Calculated properties

Compound  Case  Theory  Remark  Result
Pb replacing Ba at the 180° (100) DW in tetragonal-phase BaTiO₃  biaxially clamped to SrTiO₃ along a and b, defect charge state 0, located at (0, 0, 0) of the paraelectric parent cell, periodic wall area 65 Å² per defect  LDA on r2SCAN+rVV10 geometries  not checked against measurements; the defect partly reverses its neighbours  binding energy between defect and domain wall, Eb > 0 for attraction 0.000 eV; absolute difference in defect energy between the two domains 0.000 eV
Si in place of Hf at the 180° domain wall on (010) in polar orthorhombic (Pca21) HfO2  with the tetragonal pattern kept and the polar layers in register, at +1% biaxial strain across the polar axis, charge 0, defect at (0, 0, 0) of the non-polar parent's cell, one defect per 53 Å² of wall  HSE06 on r2SCAN+rVV10 geometries  not checked against measurements; the wall slides freely from some places; the wall is held partway through a step, so it depends on the defects' spacing  binding energy between defect and domain wall, Eb > 0 for attraction 0.865 eV
substitutional Cr on the Ga site at the 180° domain wall lying in the (213̄0) plane of wurtzite GaN  IDB* structure, kink-kink separation 2.5 cells, kink-mediated wall motion using the existing kinks, defect charge state q = 0, areal density 1/(87 Å²) on the wall  PBEsol on r2SCAN+rVV10 geometries  not checked against measurements  binding energy between defect and domain wall, Eb > 0 for attraction 0.289 eV; absolute difference in defect energy between the two domains 0.004 eV